At the HSE06 level, the (001) surface plane of GeSiN2O (space group P2_1) (4.8-Å-thick slab) shows a calculated Eg (direct) of 4.211 eV.
At the PET-MAD-S 1.6+D3(BJ) (machine-learned potential) level, a free-standing 2D crystal of Bi3SbTe6 (space group Cm) (2 monolayers) shows a cleavage energy Ecl of 0.3 J/m².
At the LAK level, CsKPO3F (space group Pnma) shows an average electron effective mass of 0.47 m₀.
According to PBE+D3(BJ), La3ScGa2Te9 (space group P31m) (remark: doubtful) has an average electron effective mass of 0.33 m₀.
At the PET-OMAD-S (machine-learned potential) level, In5P3Sb2 (space group I-4m2) shows a shear modulus (VRH average) of 22.71 GPa, a VRH Young's modulus of 59.71 GPa, a c11 of 89.73 GPa, a c12 of 27.22 GPa, a c13 of 44.17 GPa and a c33 of 71.91 GPa.
According to PBE, a free-standing 2D crystal of Ge2SeS has a conduction band minimum below the vacuum level of 3.4 eV.
At the rev-vdW-DF2 level, neutral Sb on the Ge site (SbGe) in GeBiSbS4 (space group R3m) (28-site supercell, all Δμ = 0 relative to the elemental phases) shows a ΔEf of 0.2 eV.
According to PBE+D3(BJ), a sheet of HfSTe (space group P3m1) (4 layers) has an average nearest-neighbor distance of 2.652 Å, a vertical distance between the top and bottom atoms of 21.98 Å and an average interlayer distance d of 6.247 Å.
At the PET-OMAD-S (machine-learned potential) level, the (10-11) surface plane of Ir4Cd (space group R-3m) (4.7-Å-thick slab) shows an E_surf of 2.3 J/m².
At the LDA level, a Br atom occupying a S lattice site (BrS) (site 2 of 3) in TiSn3S4Se4 (space group Cm) (1-in-8 replacement) (remark: doubtful: it includes the strain energy of another functional's geometry) shows a ΔE_sub of -1.0 eV.
At the vdW-DF-C09 level, Ba4BiSb (space group I4mm) shows a mean density of states in a window of roughly ±0.2 eV centred on EF of 0.505 states/eV per atom.
At the PBE level, a (001) film of CoFe (about 8 Å thick ({110} on the underlying cubic axes)) shows a vacuum work function of 4.9 eV.